Simulation summary

formula	space group	functional	remark	energy of mixing from Zr3CP and Hf3CP in the Cmcm structure [meV/atom]
Hf3Zr3C2P2	Cm	HSE06	doubtful: it includes the strain energy of another functional's geometry	-1.271